At the DFT-PBEsol level, Rh4Ni3Ge (I4/mmm, no. 139) shows a formation enthalpy of -0.11 eV/atom.

At the PET-OMat-S (machine-learned potential) level, PtGaAl4 (I41/amd, no. 141) shows a formation enthalpy of -0.48 eV/atom.

According to PET-OMat-S (machine-learned potential), Mg4BC (P3m1, no. 156) has a formation enthalpy of 0.08 eV/atom.

According to DFT-PBEsol, K7RbPd4S4Se4 (P1) has a formation enthalpy of -0.91 eV/atom.

According to PET-OMat-S (machine-learned potential), TaNiGe (Pnma, no. 62) has a formation enthalpy of -0.44 eV/atom.

At the BEEF-vdW level, SrMoF6 (I4/m, no. 87) (remark: doubtful: it includes the strain energy of another functional's geometry) shows a formation enthalpy of -3.12 eV/atom.

At the DFT (LDA) level, Cu2P (Fm-3m, no. 225) (remark: doubtful: it includes the strain energy of another functional's geometry) shows a formation enthalpy of -0.10 eV/atom.

According to DFT (LDA), ScIn2AlN4 (Pm) has a formation enthalpy of -1.00 eV/atom.

At the DFT-HSE06 level, Pd6CuAl2 (Fmmm, no. 69) (remark: doubtful: it includes the strain energy of another functional's geometry) shows a formation enthalpy of -0.76 eV/atom.

At the DFT-PBEsol level, BaSnGe (P2/c, no. 13) shows a formation enthalpy of -0.57 eV/atom.

According to DFT-r2SCAN, Sc4C3 (I-43d) has a formation enthalpy of -0.71 eV/atom.

According to SCAN+rVV10, NbW2Ge2Si4 (I4mm, no. 107) (remark: doubtful: it includes the strain energy of another functional's geometry) has a formation enthalpy of -0.26 eV/atom.